WZ InP, (11-20)-oriented surface, 4.2 Å film by r²SCAN => conduction band minimum below the vacuum level 3.50 eV [experiment: InP (F-43m): electron affinity 4.4 eV (approximate value)]
H<sub>12</sub>CrN<sub>4</sub>Cl<sub>2</sub>I (space group #12) by GGA-PBEsol => largest local spin magnetic moment μ<sub>spin</sub> 2.842 Bohr magnetons
BiSbSe<sub>2</sub>Te (space group #160), ultrathin sheet, 3 layers by SCAN => valence band maximum below the vacuum level 5.42 eV
HfTi<sub>2</sub>Si<sub>3</sub>C<sub>6</sub> (space group #8), (0 1 0)-oriented surface, 9.7 Å film by GGA-PBE => mean NN distance 1.917 angstrom, height difference between the highest and lowest nuclei in the film 8.388 angstrom, separation of the closest pair of atoms 1.814 angstrom
ordered In<sub>0.625</sub>Al<sub>0.375</sub>P (space group #160) by GGA-PBEsol => theoretical largest eigenvalue gap in the neighborhood of the Fermi level 1.088 eV, theoretical energy separation between the highest filled and lowest empty states 1.088 eV
Si4H, sheet, with Br for the outermost H by GGA-PBE => theoretical E<sub>gap</sub> 0.84 eV
SnTiSiO<sub>6</sub> (space group #1) by GGA-PBE => E<sub>form</sub> -2.33 eV/atom
ordered Si<sub>2.5</sub>Ge<sub>1.5</sub>C (space group #8), boron incorporated on the carbon sublattice (site 1 of 2), 1 in 6 by GGA-PBEsol => D(E) averaged from about 0.4 eV below to about 0.4 eV above E<sub>F</sub> 0.148 states/eV per atom
Ge<sub>2</sub>SiN<sub>4</sub> (space group #6), indium incorporated on the germanium sublattice (site 3 of 4), 1 in 12 by GGA-PBE => length of lattice vector a 8.030 angstrom, lattice parameter b 3.069 angstrom, cell parameter along the c axis 8.046 angstrom, average nearest-neighbor distance at the 4-coordinate dopant site 2.063 angstrom, volume change per atom 2.278 %
ordered AlP<sub>0.2</sub>As<sub>0.6</sub>Sb<sub>0.2</sub> (space group #8) by HSE => theoretical largest eigenvalue gap in the neighborhood of the Fermi level 1.169 eV, theoretical energy separation between the highest filled and lowest empty states 1.169 eV
stage-1 LiC<sub>6</sub>, (10-10)-oriented surface, 3.7 Å film by GGA-PBE => work function Φ 6.24 eV
SrLaCuO<sub>4</sub> (space group #107), (1 0 0)-oriented surface, 9.5 Å film by DFT-LDA => mean NN distance 2.066 angstrom, height difference between the highest and lowest nuclei in the film 8.051 angstrom, separation of the closest pair of atoms 1.821 angstrom
BeGePAs (space group R3m) by GGA-PBE => E<sub>form</sub> -0.15 eV/atom
Ti<sub>3</sub>CN<sub>2</sub> (space group #71) by WC (remark: doubtful: it includes the strain energy of another functional's geometry) => E<sub>form</sub> -1.81 eV/atom
In<sub>2</sub>GaSe<sub>2</sub>S (space group #8), ultrathin sheet, 2 layers by SevenNet-l3i5+D3(BJ) (machine-learned potential) => cleavage energy E<sub>cl</sub> 0.27 J/m²
ordered In<sub>0.125</sub>Ga<sub>0.875</sub>N (space group #156), neutral nitrogen-site vacancy (site 3 of 8), 48-atom cell by DFT-LDA => theoretical largest eigenvalue gap in the neighborhood of the Fermi level 0.984 eV, theoretical energy separation between the highest filled and lowest empty states 0.000 eV
ordered In<sub>0.75</sub>Al<sub>0.25</sub>N (space group #6), neutral nitrogen-site vacancy (site 1 of 4), 32-atom cell, from the pure elements by GGA-PBE => ΔE<sub>f</sub> 2.35 eV
WTiS<sub>2</sub>Te<sub>2</sub> (space group #187), neutral antisite tellurium on the titanium sublattice, 24-atom cell, from the pure elements by PBE+D3(BJ) => ΔE<sub>f</sub> 2.53 eV
AgAl (space group I41/amd), (001) surface, 6.3 Å film by r²SCAN => theoretical E<sub>gap</sub> 0.00 eV
TiSnSSe<sub>3</sub> (space group #8), ultrathin sheet, 1 layer by optB86b-vdW => work function Φ 5.83 eV
WMoN2 (space group Pmm2), Sb substituting for W, 25% Sb by GGA-PBEsol => D(E) averaged from about 0.4 eV below to about 0.4 eV above E<sub>F</sub> 0.443 states/eV per atom
MgTaN<sub>2</sub> (space group #123), (1 1 0)-oriented surface, 6.5 Å film by PET-OMAD-S (machine-learned potential) => surface energy 1.20 J/m²
L21 Ru<sub>2</sub>FeSn, (1 1 0)-oriented surface, 4.3 Å film by r²SCAN => total magnetic moment per atom 1.21 μB/atom
ZrWGa<sub>6</sub> (space group #12), germanium incorporated on the gallium sublattice (next to 8 Ga, 3 W and 1 Zr), 16.7% Ge by DFT-LDA => D(E) averaged from about 0.4 eV below to about 0.4 eV above E<sub>F</sub> 0.449 states/eV per atom